Crystal	Symmetry	System	Functional	Elastic strain energy [meV/atom]	Applied uniaxial stress (σ > 0 for tension) [GPa]
CsKBrI	R3m	-1% uniaxial deformation along [0001]	MS2	0.172	-0.096